According to DD-PBE0 on HSE06 geometries, Sc on Si's site in 4H-SiC [P63mc] (4H polytype, charge 0, spin 1/2, on the quasi-cubic site of Si, about Cs symmetry, nucleus: C with 4 Si at 1.90 to 1.93 Å, 3.18 Å from the atom with the most spin) has an isotropic HFCC for ¹³C of 1.38 MHz, an axial component b of the carbon-13 hyperfine tensor (A∥ = a + 2b) of 3.62 MHz and a Voronoi spin population of the atom of 0.033 electrons.

At the r²SCAN on HSE06 geometries level, the V_C–V_C complex in C [Fd3̄m] (charge -1, spin 1/2, about Cs symmetry, nucleus: C with 3 C at 1.50 to 1.51 Å, 3.05 Å from the atom with the most spin) (remark: may be spin-contaminated; in a test radical the isotropic part was over 25% off the all-electron value) shows an isotropic HFCC for ¹³C of 193 MHz and an axial component b of the carbon-13 hyperfine tensor (A∥ = a + 2b) of 44.8 MHz.